PBE0-D3(BJ) gives the gas-phase reaction GeMe3(SH) → GeMe3 + SH a Ge-S bond length to the leaving ligand in the reactant of 2.242 Å, a Wiberg-Mayer bond order to the leaving group (total) of 0.92, a relaxed force constant (1/compliance constant) of the scissile bond of 198 N/m, a net charge on the dissociating ligand in the undissociated reactant from Bader analysis of -0.48 e and an electronic bond dissociation energy without fragment relaxation of 357 kJ/mol.